Simulation summary

formula & space group & method & remark & result \\
\hline
FePd$_4$V & Cmmm & r²SCAN & doubtful & density of states N(E) averaged over approximately E$_F$ ± 0.4 eV 0.646 states/eV per atom; maximum spin magnetic moment on a single atom 3.200 Bohr magnetons \\
NiCuAl4 & C2/m & HSE06 & - & E$_f$ -0.21 eV per atom \\